First-principles data

formula; symmetry; case; functional; remark; result
Y2CoCu; P4/mmm; -; SevenNet-l3i5 (machine-learned potential); not the ground state; bulk modulus 82 GPa
Al2B5N4As3; R3m; -; r2SCAN+rVV10; -; density of states within about 0.4 eV of the Fermi level 0.112 states/eV per atom
MgHg3S4; R3m; +2.4% isotropic strain within the (0001) plane; DFT (r2SCAN); -; "energy relative to the unstrained cell 8.501 meV/atom; mean in-plane stress, positive in tension 2.273 GPa"
Ru9Ni; P-6m2; -; DFT (r2SCAN); -; volume 13.3 Å³/atom
O (oxygen); P42/mnm; -; rVV10; -; "hole mass (harmonic mean over directions) 6.305 m_e; largest spin moment on one atom 0.810 μB"
CrIr2; C2/m; -; DFT (LDA); -; energy of formation -0.20 eV/atom
CdZn4SeTe4; Imm2; -; DFT (LDA); -; computed smallest direct gap 1.015 eV
TiFeNiZn; F-43m; -; PET-OMat-S (machine-learned potential); -; volume 12.4 Å³/atom
Ba3SrNi2Bi2O12; P-4m2; -; DFT (PBEsol); -; volume 13.3 Å³/atom
Ti5Ir; P4/mmm; -; DFT (PBEsol); -; computed band gap 0.00 eV
WC-type zirconium monotelluride; -; uniaxially strained by -1.2% along [11-20]; DFT (r2SCAN); -; mean transverse strain 0.338 %
Hf2Mn2Zn; Immm; -; vdW-DF-cx; -; density of states within about 0.2 eV of the Fermi level 1.087 states/eV per atom